Simulation summary

an extra Al atom in amorphous GeSe, charge +2, Fermi level at mid-gap, mean over cells' lowest sites by DD-PBE0 on r²SCAN geometries (remark: not checked against measurements; a learned potential made the glass; charge or spin leaves the guest in some cells; an electronic state is unsure) => E_sol (ref. free Al atom) -3.72 eV
hexagonal Ti3SiC2 [P63/mmc], vanadium substitutional on Ti, the lowest of the inequivalent sites by RPBE on r²SCAN geometries (remark: not checked against measurements) => solution energy of V relative to bulk V and bulk Ti 0.58 eV
orthorhombic NiSi [Pnma], one I atom captured by the Si monovacancy, I next to 6 Ni and 3 Si, including the vacancy's formation, I taken from HI with release of H2, removed Si referred to the pure element by DFT (r2SCAN) (remark: not checked against measurements) => energy of solution ΔE_sol (ZPE not included) 4.25 eV, E_sol (with ZPE) 4.27 eV
cubic Ni [Fm-3m], I_i, ferromagnetic, most stable site, I taken from HI with release of H2 by PBEsol on rescaled RPBE geometries (remark: not checked against measurements; the lowest interstitial has a host atom off its site, which may take a high barrier to reach; in the undisturbed crystal it would dissolve less, bind to vacancies more strongly and perhaps move faster; the small cell strains the interstitial, raising its energy) => energy of solution ΔE_sol (ZPE not included) 6.67 eV, solution energy including RPBE zero-point energy 6.68 eV
MgAl2O4 with an amorphous structure, one N2 molecule, at one cell's lowest site, centred 2.54 Å from the nearest atom of the undisturbed glass, closest contact N to Mg 2.45 Å by r²SCAN on r²SCAN+rVV10 geometries (remark: not checked against measurements; a learned potential made the glass) => solution energy (relative to the free gas, negative if bound) 0.80 eV
hexagonal TaB2 [P6/mmm], Pd_Ta by PBEsol on r²SCAN geometries (remark: not checked against measurements) => solution energy of Pd relative to bulk Pd and bulk Ta 2.50 eV
added Rh atom in a-CaMgSi2O6, charge +2, Fermi level at mid-gap, mean over cells' lowest sites by DFT (r2SCAN) (remark: not checked against measurements; a learned potential made the glass) => E_sol (ref. bulk Rh) 3.09 eV, E_sol (ref. free Rh atom) -2.32 eV
cubic RuTi [Pm-3m], Ir_Ru, rich limits set by the pure elements or spontaneous vacancies, ignoring other compounds by optB86b-vdW on r²SCAN geometries (remark: not checked against measurements) => defect formation energy of dissolved Ir, Ru-rich chemical potentials, bulk Ir reference -0.41 eV, defect formation energy of dissolved Ir, Ti-rich chemical potentials, bulk Ir reference -1.94 eV
an extra Y atom in amorphous Si2N2O, charge +1, Fermi level at mid-gap, mean over cells' lowest sites by r²SCAN+rVV10 on r²SCAN geometries (remark: not checked against measurements; a learned potential made the glass; the guest binds to a flaw of the glass in some cells; the glass settled further in some cells) => E_sol (ref. bulk Y) -2.94 eV, E_sol (ref. free Y atom) -7.27 eV
W2C [P-31m], Ge on W's site by PBEsol on r²SCAN geometries (remark: not checked against measurements) => solution energy of Ge relative to bulk Ge and bulk W 2.82 eV
cubic V [Im-3m], Cl–vacancy complex, Cl next to 10 V, including the vacancy's formation, Cl taken from HCl with release of H2 by DFT (r2SCAN) (remark: not checked against measurements; run without spin, though r2SCAN would give the crystal moments) => energy of solution ΔE_sol (ZPE not included) 1.93 eV, E_sol (with ZPE) 1.92 eV
tetragonal Ta4N3 [I4/mmm], Sn_Ta, vacancy-ordered rock-salt structure, the lowest of the inequivalent sites by PBEsol on r²SCAN geometries (remark: not checked against measurements) => solution energy of Sn relative to bulk Sn and bulk Ta 4.46 eV
cubic PtAl2 [Fm-3m], Mn_Pt by DFT (r2SCAN) (remark: not checked against measurements) => solution energy of Mn relative to bulk Mn and bulk Pt 3.43 eV
cubic TaC [Fm-3m], Rh_Ta by optB86b-vdW on r²SCAN geometries (remark: not checked against measurements) => solution energy of Rh relative to bulk Rh and bulk Ta 3.76 eV
GeS2 with an amorphous structure, one H2O molecule, at one cell's lowest site, centred 2.49 Å from the nearest atom of the undisturbed glass, closest contact O to Ge 1.94 Å by r²SCAN+rVV10 (remark: not checked against measurements; a learned potential made the glass) => solution energy (relative to the free gas, negative if bound) -1.43 eV, vibrational zero-point contribution to the solution energy E_sol 0.06 eV
RuO2 [P42/mnm], Cl trapped at a vacancy of Ru, Cl next to 1 O, including the vacancy's formation, Cl taken from HCl with release of H2, removed Ru referred to the pure element by PBEsol on rescaled r²SCAN geometries (remark: not checked against measurements; run without spin, though r2SCAN would give the crystal moments) => energy of solution ΔE_sol (ZPE not included) 5.75 eV, solution energy E_sol with r²SCAN ZPE 5.75 eV
Pd2Si [P-62m], Os on Pd's site, the lowest of the inequivalent sites, rich limits set by the pure elements or spontaneous vacancies, ignoring other compounds by RPBE on r²SCAN geometries (remark: not checked against measurements) => defect formation energy of dissolved Os, Pd-rich chemical potentials, bulk Os reference 1.45 eV, defect formation energy of dissolved Os, Si-rich chemical potentials, bulk Os reference 0.46 eV
AuAl2 [Fm-3m], Hf on Au's site, rich limits set by the pure elements or spontaneous vacancies, ignoring other compounds by DFT (r2SCAN) (remark: not checked against measurements) => defect formation energy of dissolved Hf, Au-rich chemical potentials, bulk Hf reference 3.91 eV, defect formation energy of dissolved Hf, Al-rich chemical potentials, bulk Hf reference 2.46 eV
hexagonal ZrB2 [P6/mmm], Sn_B, rich limits set by the pure elements or spontaneous vacancies, ignoring other compounds by RPBE on r²SCAN geometries (remark: not checked against measurements; may not be converged with the cell's size) => defect formation energy of dissolved Sn, Zr-rich chemical potentials, bulk Sn reference 5.39 eV, defect formation energy of dissolved Sn, B-rich chemical potentials, bulk Sn reference 6.89 eV
added Mo atom in a-SrTiO3, charge +4, Fermi level at mid-gap, mean over cells' lowest sites by PBEsol on r²SCAN geometries (remark: not checked against measurements; a learned potential made the glass; this method may prefer other sites) => E_sol (ref. bulk Mo) -0.33 eV, E_sol (ref. free Mo atom) -7.45 eV
cubic RhAl [Pm-3m], K_Al, rich limits set by the pure elements or spontaneous vacancies, ignoring other compounds by PBEsol on r²SCAN geometries (remark: not checked against measurements) => defect formation energy of dissolved K, Rh-rich chemical potentials, bulk K reference 3.26 eV, defect formation energy of dissolved K, Al-rich chemical potentials, bulk K reference 5.20 eV
Y2Si2O7 with an amorphous structure, one N2 molecule, at one cell's lowest site, centred 2.6 Å from the nearest atom of the undisturbed glass, closest contact N to O 2.52 Å by PBE0-D3(BJ) on r²SCAN+rVV10 geometries (remark: not checked against measurements; a learned potential made the glass) => solution energy (relative to the free gas, negative if bound) 0.28 eV
tetragonal Mo2N [I41/amd], Li_i by optB86b-vdW on r²SCAN geometries (remark: not checked against measurements; the host's order may not be its lowest; the perfect host can distort, which makes this less sure) => dissolution energy of Li, referenced to bulk Li 3.17 eV
added Ni atom in a-GeO2, charge 0, mean over cells' lowest sites by PBEsol on r²SCAN geometries (remark: not checked against measurements; a learned potential made the glass) => E_sol (ref. bulk Ni) 1.79 eV, E_sol (ref. free Ni atom) -3.67 eV
added Mo atom in a-ZrO2, charge 0, mean over cells' lowest sites by HSE06 on r²SCAN geometries (remark: not checked against measurements; a learned potential made the glass; an electronic state is unsure) => E_sol (ref. free Mo atom) -2.19 eV
cubic TiC [Fm-3m], Os_Ti, rich limits set by the pure elements or spontaneous vacancies, ignoring other compounds by RPBE on r²SCAN geometries (remark: not checked against measurements) => defect formation energy of dissolved Os, Ti-rich chemical potentials, bulk Os reference 1.78 eV, defect formation energy of dissolved Os, C-rich chemical potentials, bulk Os reference 1.28 eV
an extra Bi atom in hydrogenated amorphous silicon nitride (SiN:H) with 20% H, charge +1, Fermi level at mid-gap, mean over cells' lowest sites by r²SCAN+rVV10 on r²SCAN geometries (remark: not checked against measurements; the glass is a bond-switching model; the guest binds to a flaw of the glass in some cells) => E_sol (ref. bulk Bi) 2.33 eV, E_sol (ref. free Bi atom) -0.22 eV
added Ga atom in a-WSi2, relaxed from the largest voids, mean over sites by PBEsol on r²SCAN geometries (remark: not checked against measurements; a learned potential made the glass) => E_sol (ref. bulk Ga) 0.44 eV
cubic Al [Fm-3m], Si_Al by RPBE on r²SCAN geometries (remark: not checked against measurements) => dissolution energy of Si, referenced to bulk Si 0.51 eV
added Ni atom in a-Y2Si2O7, charge +3, Fermi level at mid-gap, mean over cells' lowest sites by DD-PBE0 on r²SCAN geometries (remark: not checked against measurements; a learned potential made the glass) => E_sol (ref. free Ni atom) -0.81 eV
interstitial Mo impurity in hydrogenated silicon nitride dielectric (amorphous SiN:H, [H] = 20 at.%), charge +1, Fermi level at mid-gap, mean over cells' lowest sites by DFT (r2SCAN) (remark: not checked against measurements; the glass is a bond-switching model) => E_sol (ref. bulk Mo) 2.49 eV, E_sol (ref. free Mo atom) -3.13 eV
added Au atom in a-Ni50Ta50, relaxed from the largest voids, mean over sites by PBEsol on r²SCAN geometries (remark: not checked against measurements; a learned potential made the glass) => E_sol (ref. bulk Au) 0.39 eV